Q: What does DFT-PBE give for PdSeS (Pca2₁) (+2% biaxial strain in the (001) plane) (remark: doubtful)?
A: The density of states within about 0.4 eV of the Fermi level is 0.316 states/eV per atom.

Q: What does DFT-r2SCAN give for W3TaSe4Te4 (Pmm2)?
A: The density of states within about 0.4 eV of the Fermi level is 0.230 states/eV per atom.

Q: What does DFT-PBE give for Ti₈CN₃ (C222)?
A: The density of states within about 0.4 eV of the Fermi level is 0.502 states/eV per atom.

Task: estimate the DFT-PBEsol result for ordered W₀.₅Mo₀.₅N (P3m1) (P3m1 order with 12% unlike pairs).
Answer: density of states within about 0.4 eV of the Fermi level 0.367 states/eV per atom

Q: What does PBE+rVV10L give for Ti2NbVO8 (Immm) (-1.6% biaxial strain in the (010) plane)?
A: The density of states within about 0.4 eV of the Fermi level is 0.352 states/eV per atom, the spin polarisation near the Fermi level is 72.32 % and the largest spin moment on one atom is 1.456 μB.

Q: What does SCAN give for Hf₂Ti₂AlN₃ (P3̄m1) (at 16 GPa)?
A: The density of states within about 0.4 eV of the Fermi level is 0.247 states/eV per atom.

Task: estimate the r²SCAN+rVV10+SOC result for ordered Ta₀.₅Nb₀.₅C (P6̄).
Answer: density of states within about 0.4 eV of the Fermi level 0.461 states/eV per atom

Q: What does rSCAN give for CoAl (R-3m) (spins ferromagnetic)?
A: The density of states within about 0.4 eV of the Fermi level is 0.689 states/eV per atom, the spin polarisation near the Fermi level is -54.28 % and the largest spin moment on one atom is 1.079 μB.

Q: What does DFT (LDA) give for FeNiO₂ (C2/m) (remark: doubtful)?
A: The density of states within about 0.4 eV of the Fermi level is 0.801 states/eV per atom.

Q: What does DFT-PBE give for ordered Hf₀.₂₅Ti₀.₇₅N (C2/m) (-2.4% biaxial strain in the (100) plane)?
A: The density of states within about 0.4 eV of the Fermi level is 0.397 states/eV per atom, the energy relative to the unstrained cell is 19.92 meV/atom and the mean in-plane stress, positive in tension is -13.39 GPa.

Q: What does LAK give for cementite-type Cr₃C?
A: The density of states within about 0.4 eV of the Fermi level is 0.731 states/eV per atom.

Task: estimate the DFT-PBE result for PtRu₆CuAl₈ (Pmmm).
Answer: density of states within about 0.4 eV of the Fermi level 0.497 states/eV per atom

Q: What does DFT-r2SCAN give for RuCoNi₂Si₈ (Cm) (+3% uniaxial strain along [100], other dimensions held)?
A: The density of states within about 0.4 eV of the Fermi level is 0.271 states/eV per atom.

Q: What does RPBE give for γ-Au₅Zn₈ (remark: doubtful)?
A: The density of states within about 0.4 eV of the Fermi level is 0.197 states/eV per atom.

Task: estimate the DFT (LDA) result for TaW₂MoS₈ (Pmm2).
Answer: density of states within about 0.4 eV of the Fermi level 0.215 states/eV per atom

Task: estimate the GFN1-xTB (tight binding) result for ordered ZrS₀.₅Se₁.₅ (P3m1) (remark: doubtful: it relaxed to a cell whose proportions differ from the given one's by over 8%).
Answer: density of states within about 0.4 eV of the Fermi level 0.614 states/eV per atom, shear modulus (Hill average) 14.70 GPa, Young's modulus (Hill average) 40.02 GPa, elastic constant C11 104.3 GPa, elastic constant C12 46.58 GPa and elastic constant C13 20.27 GPa

Q: What does DFT-r2SCAN give for In6Sb5N (P31m) (-2.4% biaxial strain in the (0001) plane)?
A: The density of states within about 0.4 eV of the Fermi level is 0.077 states/eV per atom, the energy relative to the unstrained cell is 13.19 meV/atom and the mean in-plane stress, positive in tension is -2.874 GPa.

Q: What does DFT-PBEsol give for AuBi (P4/mmm)?
A: The density of states within about 0.4 eV of the Fermi level is 0.398 states/eV per atom.

Q: What does DFT (LDA) give for WSTe (Pm) (-2% uniaxial strain along [010])?
A: The density of states within about 0.4 eV of the Fermi level is 0.288 states/eV per atom.

Task: estimate the RPBE result for ZrP2 (Pnma) (+1% uniaxial strain along [010]).
Answer: density of states within about 0.4 eV of the Fermi level 0.172 states/eV per atom

Task: estimate the DFT-PBE result for antiperovskite Co₃InN (spins ferromagnetic).
Answer: density of states within about 0.4 eV of the Fermi level 0.734 states/eV per atom, spin polarisation near the Fermi level -38.16 % and largest spin moment on one atom 0.888 μB

Q: What does DFT-PBEsol give for K₃W₄O₁₂ (Im3̄m) (+2% uniaxial strain along [001], other dimensions held)?
A: The density of states within about 0.4 eV of the Fermi level is 0.179 states/eV per atom, the energy relative to the unstrained cell is 7.469 meV/atom and the uniaxial stress, positive in tension is 9.371 GPa.

Task: estimate the WC result for L10 iron palladium (no spin).
Answer: density of states within about 0.4 eV of the Fermi level 2.165 states/eV per atom

Task: estimate the LAK result for TaRuN₂ (P6̄).
Answer: density of states within about 0.4 eV of the Fermi level 0.555 states/eV per atom

Task: estimate the DFT-r2SCAN result for Ti3CN2 (Fmmm).
Answer: density of states within about 0.4 eV of the Fermi level 0.330 states/eV per atom and energy relative to the Cmmm order 1.287 meV/atom

Q: What does WC give for gamma′-Fe₄C (spins ferromagnetic)?
A: The density of states within about 0.4 eV of the Fermi level is 0.970 states/eV per atom, the spin polarisation near the Fermi level is -50.27 % and the largest spin moment on one atom is 2.800 μB.

Task: estimate the revPBE result for NbWO₄ (Pmn2₁) (+3.6% biaxial strain in the (001) plane).
Answer: density of states within about 0.4 eV of the Fermi level 0.484 states/eV per atom

Q: What does DFT-PBEsol give for HfNiSi₂ (Pmm2) (at 5 GPa)?
A: The density of states within about 0.4 eV of the Fermi level is 0.401 states/eV per atom.

Q: What does DFT-PBE give for HfTi2Nb3C5N (Cm) (+6.75% shear strain between [001] and [010])?
A: The density of states within about 0.4 eV of the Fermi level is 0.300 states/eV per atom, the energy relative to the unstrained cell is 34.76 meV/atom and the shear stress is 15.11 GPa.

Q: What does PBE+D3(BJ) give for ordered TiS₀.₂₅Se₁.₇₅ (Pm)?
A: The density of states within about 0.4 eV of the Fermi level is 0.406 states/eV per atom.

Q: What does SCAN give for W5Ge3Si7 (Fmm2) (+2.25% biaxial strain in the (001) plane, other dimensions held)?
A: The density of states within about 0.4 eV of the Fermi level is 0.142 states/eV per atom.

Task: estimate the DFT-PBEsol result for ordered Si₀.₅Ge₀.₂₅Sn₀.₂₅ (Cm).
Answer: density of states within about 0.4 eV of the Fermi level 0.096 states/eV per atom